DFT results

crystal  case  functional  remark  result
gaseous SnMe2(Me-amd)  name: (N,N'-dimethylacetamidinato)dimethyltin  ωB97M-V//ωB97X-D3(BJ)  not checked against measurements  electron affinity (adiabatic, anion rearranged) 1.88 eV
reaction CH3C(O)CHC(CH2)O* + O* → CH2C(O)CHC(CH2)O* + OH* on the Ru(10-11) surface  -  rev-vdW-DF2  this method missed its lab check  transition-state energy relative to the separately adsorbed reactants 1.03 eV
hydroxyl-terminated α-Al2O3(0001), 15.3 bridging OH per nm²  reaction O-H* + W(NtBu)2(NMe2)2 → O-W(NtBu)2(NMe2)* + HNMe2 (first ligand exchange), A = 1.37 nm² per surface cell  HSE06-D3(BJ)//r²SCAN+rVV10  not checked against measurements; other bonds change too  reaction energy after desorption of the gaseous product, relative to the separated reactants -1.75 eV; reaction energy ΔE, separated reactants → adsorbed products (before desorption) -0.85 eV
In-Ga-Zn oxide (amorphous, 1:1:4 metal atomic ratio)  O atom (bonded to 1 Ga and 3 Zn; 3.97 Å from the defect) at interstitial H (charge +1; as a hydroxyl; nearest metals Zn at 2.3 Å, Zn at 2.4 Å, Zn at 2.4 Å, In at 2.5 Å and Zn at 2.6 Å)  r²SCAN  such values missed their lab check; a learned potential made the glass; includes a lasting rearrangement of the glass  ¹⁷O C_Q 2.12 MHz; quadrupolar asymmetry parameter ηQ 0.74
decomposition of surface-bound cyclo[CH(SiH3)CHCHCHCH] to surface cyclopentadienyl and surface SiH3 on Mo3Si(110) terminated by Si  -  harmonic transition-state theory on rev-vdW-DF2  this method missed its lab check on barriers  log10 of the forward rate coefficient in s⁻¹ at 200 °C 9.9; log10 of the forward rate coefficient in s⁻¹ at 300 °C 10.5; log10 of the forward rate coefficient in s⁻¹ at 400 °C 11.0; log10(k_rev/s⁻¹) at 300 °C, per site at unit coverages 9.4; log10 of the reaction probability per gas-surface collision at 300 °C 0.0
monoclinic hafnia  Hf interstitial, charge +3, spin 1/2, about C1 symmetry, nucleus: Hf with 7 O at 2.02 to 2.38 Å and 1 Hf at 2.56 Å, part of the defect and with the most spin  HSE  hardly checked against measurements for such a metal; the orbital term is left out, and may be large; the isotropic part lacks core polarization  isotropic hyperfine coupling constant of ¹⁷⁷Hf -8.05 MHz; axial hyperfine constant b of hafnium-177 with A∥ = a + 2b 15.4 MHz
gas-phase reaction SbMe3 → SbMe2 + Me  -  PBE0-D3(BJ)  -  r(Sb-C), leaving ligand, reactant geometry 2.156 Å; total Wiberg-Mayer bond order to the dissociating ligand 0.95; relaxed force constant of the dissociating bond 210 N/m; net charge on the dissociating ligand in the undissociated reactant from Bader analysis -0.36 e; De to unrelaxed fragments 290 kJ mol⁻¹
bare Mo(110) substrate  ordered monolayer of the phosphonic acid C6H7O3P (R-PO(OH)2 → RPO3* + H2, R = phenyl), 2-molecule cell, 4.09 molecules/nm²  rev-vdW-DF2  this kind of calculation missed its lab check  monolayer height, measured from the uncoated surface's highest atom to the molecules' highest atom with H omitted 7.1 Å